{"compound": "monoclinic In3TiGa5Sb9", "space_group": "#9", "system": "far pair", "method": "HSE06", "shortest distance between the two Ti atoms [Å]": 7.669}